Calculated properties

DFT-PBEsol gives CGaMnTi in #186 (remark: doubtful) a net magnetic moment of 0.16 μB per atom.

DFT-PBEsol predicts that Mn3Cu4Ge2 in P-62m has a net magnetic moment of 1.00 μB per atom.

HISS predicts that ErV2Ga4 in I4/mmm has a net magnetic moment of 0.66 μB per atom.

DFT-PBEsol predicts that the AgAuMn (100) surface in #107 (t_film = 6.6 Å) has a net magnetic moment of 1.43 μB per atom.

DFT-PBEsol predicts that the (110) surface of TbPd2Sn in Fm-3m (4.7 Å film) has a net magnetic moment of 1.47 μB per atom.

DFT-PBEsol predicts that Fe2Co3Pt5 in P4/mmm has a net magnetic moment of 1.32 μB per atom.

DFT-r2SCAN predicts that a (010) film of MgLa2IrO6 (about 8 Å thick, with Se for the outermost O) has a net magnetic moment of 0.03 μB per atom.

DFT-r2SCAN predicts that α″-Fe8N has a net magnetic moment of 2.28 μB per atom. Experimentally, Fe8N (I4/mmm) has a saturation moment per atom of 2.7 μB (apparent average per Fe atom).

DFT-PBEsol predicts that a (100)-oriented film of Ga2VZn (approximately 9 Å thick) has a net magnetic moment of 0.13 μB per atom.

DFT (LDA) gives D03 Mn3Si a net magnetic moment of 0.33 μB per atom.

WC predicts that the (110) surface of LaCu2F6 in C2/m (14.7 Å film) has a net magnetic moment of 0.11 μB per atom.

DFT-r2SCAN predicts that the CoIrTi6 (100) surface in #139 (t_film = 8.5 Å) (remark: doubtful) has a net magnetic moment of 0.09 μB per atom.

WC gives Au2NiPd3Zn2 in #69 a net magnetic moment of 0.07 μB per atom.

DFT-r2SCAN gives Zr5Fe4Co in P4/mmm a net magnetic moment of 0.36 μB per atom.

DFT-PBEsol predicts that the Al3CoCu (11-20) surface in #160 (t_film = 4.1 Å) has a net magnetic moment of 0.31 μB per atom.

DFT-r2SCAN gives BaCaCoMnO5 in #139 a net magnetic moment of 0.78 μB per atom.

DFT-PBEsol gives a (110) film of HfTiCu (about 11 Å thick, with Pd for the outermost Cu) a net magnetic moment of 0.10 μB per atom.

PBEsol+SOC predicts that C4Ce2FNa3O12 in #194 has a net magnetic moment of 0.08 μB per atom.

HSE06+D3(BJ) predicts that Te3V in #11 has a net magnetic moment of 0.21 μB per atom.

EV93 predicts that NiPt3 in #47 has a net magnetic moment of 0.49 μB per atom.

DFT-HSE06 predicts that a (110)-oriented film of GaYZr2 (thickness ≈ 8 Å, indices referred to the ordered cell, Ti substituted for the outermost Zr) has a net magnetic moment of 0.22 μB per atom.

SCAN+rVV10 predicts that a (100) film of TiNb2Ga2 (about 14 Å thick (on the ordered crystal's own axes), with In for the outermost Ga) has a net magnetic moment of 0.20 μB per atom.

DFT-HSE06 gives C4CrHf2Ti in #12 a net magnetic moment of 0.24 μB per atom.

HSE12 predicts that a (10-10)-oriented film of Al3NiTi2 (thickness ≈ 9 Å, indices referred to the ordered cell, Cu substituted for the outermost Al) has a net magnetic moment of 0.56 μB per atom.

DFT-HSE06 predicts that the Co3NiRu2 (11-20) surface in #156 (t_film = 6.5 Å) (remark: doubtful: the cells may be in different spin or electronic states, so their differences needn't come from the stated change) has a net magnetic moment of 1.29 μB per atom.

DFT-PBEsol predicts that the Fe2GaMn (110) surface in #225 (t_film = 6.0 Å) (remark: not the ground state) has a net magnetic moment of 1.10 μB per atom.

DFT-HSE06 gives Co5Mn in #123 (remark: doubtful) a net magnetic moment of 2.14 μB per atom.

DFT-r2SCAN predicts that the InPu2Rh2 (100) surface in #127 (t_film = 11.1 Å) has a net magnetic moment of 2.05 μB per atom.

MGGAC gives the AlFeGa (110) surface in #107 (t_film = 10.7 Å) a net magnetic moment of 0.61 μB per atom.

PBEsol+U+SOC predicts that As2CuHo in #129 has a net magnetic moment of 0.96 μB per atom.

BEEF-vdW predicts that Hf3S4Se4V in #6 has a net magnetic moment of 0.09 μB per atom.

DFT-r2SCAN predicts that Cr2Pd3Pt3 in #69 has a net magnetic moment of 0.73 μB per atom.